Computed values

PBEsol run on aluminum arsenate (AlAsO4) (P-421m) finished: calculated E_gap = 1.79 eV
PBE run on ordered CuIn0.5Ga0.5Se2 (I-4), (100) in-plane biaxial strain of +3% finished: calculated E_gap = 0.00 eV